DFT results

| Crystal | Space group | System | Method | Remark | E_vac − E_CBM [eV] |
|---|---|---|---|---|---|
| Cd4S3Se2Zn | Cm, #8 | (010) face, 8.2 Å film | r2SCAN | - | 4.1 |
| Cl2CsFHg | P21/m, #11 | (010) face, 4.5 Å film | MS-B86bl | doubtful: the cells may differ in a second way, such as a distortion that only some of them made, so their differences needn't come from the stated change | 2.5 |
| AlO4V | C2/m, #12 | (001) face, 18.1 Å film | PBEsol | - | 4.9 |
| Ga3AlN2P2 | R3m | (11-20) surface, 7.0 Å film | PBEsol | - | 4.4 |
| CrMg2N4Sr | Pmn21, #31 | (110) face, 8.8 Å film | MS-PBEl | - | 0.9 |
| AsGa4NP2 | P3m1, #156 | (11-20) face, 7.4 Å film | r2SCAN | - | 4.0 |
| CaFeO2Cl | C2/m | (100) surface, 14.1 Å film | HSE03 | not the ground state; doubtful: this k-mesh is coarse for a metal | 4.8 |
| CdGeLi2S4 | Pmn21, #31 | (010) face, 13.6 Å film | HSE06 | - | 3.1 |
| BeHgMgS3 | P3m1, #156 | (11-20) face, 5.8 Å film | PBEsol | - | 3.7 |
| Hf3S4Se2 | P31m, #157 | two-dimensional (2D) nanosheet, 3 layers | r2SCAN+D3(BJ) | doubtful | 5.0 |
| Cs2CaClI3 | Immm | (010) surface, 9.1 Å film | HSE06 | - | 1.5 |
| Ag2Ca3F8 | P2/m, #10 | (100) face, 13.3 Å film | r2SCAN | - | 3.4 |